First-principles data

YCo3B2 (space group P6/mmm), (30-31) surface, no spin by RPBE -> surface energy 2.13 J/m²
Hf6ZrTi (11-22) surface (space group P-6m2, No. 187) by DFT-r2SCAN -> surface energy 2.13 J/m²
Ta2CoSi2 (11-2) surface (space group C2/m, No. 12) by DFT-r2SCAN -> surface energy 2.42 J/m²
La2PdCu5 (001) surface (space group Cmcm, No. 63) by DFT-r2SCAN -> surface energy 1.08 J/m²